Task: estimate the r2SCAN meta-GGA result for triclinic Cu3Ni3Ru3NbTa2 [P-1, triclinic].
Answer: energy of formation -0.21 eV/atom

Task: estimate the DFT (PBEsol) result for monoclinic YScO3 [P21/m, monoclinic].
Answer: energy of formation -3.42 eV/atom

Task: estimate the RPA@r2SCAN result for TiV2C2 [R-3m].
Answer: energy of formation -0.66 eV/atom

Task: estimate the DFT (PBEsol) result for tetragonal ordered Sn0.8Ge0.2Te [I4, tetragonal].
Answer: energy of formation -0.24 eV/atom

Task: estimate the HSE06 hybrid DFT result for monoclinic Ga3InP2As2 [Cm, monoclinic].
Answer: energy of formation -0.44 eV/atom

Q: What does PET-OMAD-S (machine-learned potential) give for orthorhombic Al4PtCuIr2 [C222, orthorhombic]?
A: The energy of formation is -0.78 eV/atom.

Task: estimate the RPA@r2SCAN result for cubic diplatinum silicide [Fm-3m, cubic].
Answer: energy of formation -0.64 eV/atom
In the lab, Pt2Si (I4/mmm) shows a formation enthalpy of -213.4 kJ/mol, or -0.73719 eV/atom.

Q: What does WC give for monoclinic AlGaInBSb4 [Pm, monoclinic] (remark: doubtful: it includes the strain energy of another functional's geometry)?
A: The energy of formation is 0.15 eV/atom.

Q: What does HSE06 hybrid DFT give for monoclinic TaLaBa2O6 [C2/m, monoclinic]?
A: The energy of formation is -3.24 eV/atom.

Q: What does DFT (PBEsol) give for orthorhombic AgPdO2 [Pmna, orthorhombic] (remark: doubtful)?
A: The energy of formation is -0.32 eV/atom.

Q: What does DFT (PBEsol) give for monoclinic Ni8PtPdCo2 [C2/m, monoclinic] (remark: doubtful: it relaxed to a cell whose proportions differ from the given one's by over 8%)?
A: The energy of formation is 0.01 eV/atom.

Q: What does DFT-LDA give for orthorhombic PdPtZr2Si2 [Pmn21, orthorhombic]?
A: The energy of formation is -1.18 eV/atom.

Task: estimate the DFT (PBEsol) result for monoclinic Ta2Y5O12 [C2/m, monoclinic].
Answer: energy of formation -3.42 eV/atom

Q: What does HSE06 hybrid DFT give for BaCd2 [Fd-3m] (remark: doubtful: it includes the strain energy of another functional's geometry)?
A: The energy of formation is -0.29 eV/atom.

Q: What does DFT-LDA give for monoclinic Sn4SSe2Te [P2/m, monoclinic]?
A: The energy of formation is -0.40 eV/atom.

Q: What does RPA@r2SCAN give for orthorhombic PtRhMo2 [Pmmm, orthorhombic]?
A: The energy of formation is -0.28 eV/atom.

Task: estimate the PET-OMAD-S (machine-learned potential) result for tetragonal TlCsSe [P4/nmm, tetragonal].
Answer: energy of formation -0.71 eV/atom

Q: What does MS2 give for tetragonal VTaSi2As2 [P4mm, tetragonal] (remark: doubtful: it includes the strain energy of another functional's geometry)?
A: The energy of formation is -0.46 eV/atom.

Task: estimate the r2SCAN meta-GGA result for YNbO4 [C2/m].
Answer: energy of formation -3.35 eV/atom

Task: estimate the PET-OMat-S (machine-learned potential) result for trigonal HgCd3Se2Te2 [P3m1, trigonal].
Answer: energy of formation -0.45 eV/atom

Q: What does MACE-MPA-0 (machine-learned potential) give for cubic AlRuSr2O6 [Fm-3m, cubic] (remark: not the ground state)?
A: The energy of formation is -2.45 eV/atom.

Task: estimate the r2SCAN meta-GGA result for hexagonal yttrium orthoaluminate [P63cm, hexagonal].
Answer: energy of formation -3.55 eV/atom
Experiment gives YAlO3 (perovskite, Pnma) a formation enthalpy of -1813.4 kJ/mol (298 K).

Task: estimate the HSE06 hybrid DFT result for monoclinic Cd3PbSe4 [Cm, monoclinic].
Answer: energy of formation -0.65 eV/atom

Q: What does MS2 give for rhombohedral ordered Ca0.5Ba0.5Se [R-3m, rhombohedral] (remark: doubtful: it includes the strain energy of another functional's geometry)?
A: The energy of formation is -2.13 eV/atom.